Computed values

| compound | system | theory | remark | shortest bond from adsorbate C to surface La [Å] | shortest bond from adsorbate O to surface La [Å] | shortest bond from adsorbate C to surface O [Å] | largest change in C-O bond length on adsorption [Å] |
|---|---|---|---|---|---|---|---|
| CO₂ adsorbed on bare hexagonal La₂O₃(0001) | non-dissociative adsorption, θ = 0.83 nm⁻² | r2SCAN+rVV10 | a bond of the surface opens | 2.89 | 2.59 | 1.29 | 0.129 |